First-principles data

At the r2SCAN meta-GGA level, a neutral aluminum-on-copper antisite in Rh5CuAl4 [P4/mmm, tetragonal] (40-atom cell, from the pure elements) shows an energy of formation of -2.64 eV.